We ran transition-state theory on ωB97M-V//r2SCAN+rVV10 on the reaction O-H* + SiCl4 → O-SiCl3* + HCl on methylated amorphous SiO2 (a model of SiOCH), with 2.8 Si-CH3 and 1.4 OH per nm² (1.45 nm² cell, gas at 10 Pa) (remark: not checked against measurements; one patch of a glass that a learned potential made; the slab may have a lower form) and found that its k_B T² d ln k_des/dT for the gaseous product at 250 °C is 0.17 eV and its log10 k in s⁻¹ for the product desorption step at 250 °C is 12.1.

We ran transition-state theory on optB88-vdW//r2SCAN+rVV10 on the reaction [C4H10O3P]H* + Ru(EtCp)2 → [C4H10O3P]Ru(EtCp)* + EtCpH (Ru(EtCp)2 = bis(ethylcyclopentadienyl)ruthenium) at a full inhibitor layer of butylphosphonic acid (bound by BuPO3H2 + OH* → PC4H10O3* + H2O; 3.3 per nm²) on amorphous HfO₂ surface bearing 6.7 OH groups per nm² (supercell area 1.19 nm², p_gas = 10 Pa) (remark: not checked against measurements; one patch of a glass that a learned potential made; with estimated vibrations) and found that its k_B T² d ln k_des/dT for the gaseous product at 250 °C is 0.82 eV and its log10 k in s⁻¹ for the product desorption step at 250 °C is 10.8.

We ran transition-state theory on ωB97M-V//r2SCAN+rVV10 on the reaction N-H* + MoOF4 → N-MoOF3* + HF on AlN(0001), with NH2 on three in four of the top Al atoms and NH3 on the rest (1.00 nm² cell, gas at 10 Pa) (remark: not checked against measurements; other bonds change too; the polar slab has an unscreened field; with estimated vibrations) and found that its k_B T² d ln k_des/dT for the gaseous product at 250 °C is 0.59 eV and its log10 k in s⁻¹ for the product desorption step at 250 °C is 9.6.

When the reaction O-H* + HfI4 → O-HfI3* + HI on amorphous Al2O3 with 7.2 OH per nm² (1.11 nm² cell, gas at 10 Pa) is calculated with transition-state theory on HSE06-D3(BJ)//r2SCAN+rVV10 (remark: not checked against measurements; one patch of a glass that a learned potential made; other bonds change too; the slab has a lower form), the k_B T² d ln k_des/dT for the gaseous product at 250 °C is 0.54 eV and the log10 k in s⁻¹ for the product desorption step at 250 °C is 9.8.